Compound & Method & Remark & Result \\
\hline
β-Al0.75In0.25GaO3/β-Al0.5In0.5GaO3 on β-Al0.75In0.25GaO3(001) & a dielectric-dependent hybrid+SOC & this method failed a lab check: barrier for holes & valence band offset of the first layer with respect to the second layer -0.197 eV \\
chalcopyrite-type ZnSnSb2(110)/cubic Cs2TeCl6(110) heterojunction & r²SCAN+rVV10 with HSE06 band edges & - & valence band offset of the film with respect to the substrate 2.64 eV; conduction band offset of the film with respect to the substrate -0.19 eV \\